Calculations on Na2PtI6 (space group R-3, No. 148) (-1.5% uniaxial strain along [11-20]) with HSE06+D3(BJ) yield a V/N of 32.4 Å³/atom. With r²SCAN, we obtain for Al2S2Se (space group Imm2, No. 44) (remark: without LO-TO splitting) a highest phonon wavenumber at q = 0 (without LO–TO splitting) of 446 cm^-1. Calculations on Al3B2As5 (space group Imm2, No. 44) with r²SCAN yield a ΔHf of -0.26 eV atom⁻¹. With r²SCAN, we obtain for ordered Zn0.5Cd0.5Se0.5Te0.5 (space group R3m, No. 160) a V/N of 28.7 Å³/atom. Calculations on Hf2CN (space group Pmmn, No. 59) with GGA-PBEsol yield a calculated bandgap energy of 0.00 eV. With r²SCAN, we obtain for CrCo5 (space group Cmmm, No. 65) (remark: doubtful) a ΔHf of 0.16 eV atom⁻¹. With HSE06, we obtain for ScV3N4 (space group Cmmm) a V/N of 9.0 Å³/atom. With GGA-PBEsol, we obtain for open-framework Si (Si24) (+1.6% uniaxial strain along [010]) an E(ε) − E(0) of 2.970 meV per atom and a tension-positive uniaxial stress of 2.788 GPa.